DFT results

Formula & Symmetry & System & Functional & Remark & Result \\
\hline
MoN (molybdenum nitride) & P6₃/mmc & - & PBEsol & - & lattice constant a 2.832 Å; cell length c 11.30 Å \\
MoVS₃Te & P3m1 & neutral antisite Te on the S sublattice (site 3 of 3), 24-atom cell, from the pure elements & PET-OMat-S (machine-learned potential) & doubtful: it includes the strain energy of another functional's geometry & E_f 1.07 eV \\